{"formula": "Ag3Au4In2", "sg": "C2/m", "xc": "r2SCAN", "elastic stiffness constant C46 [GPa]": -8.1}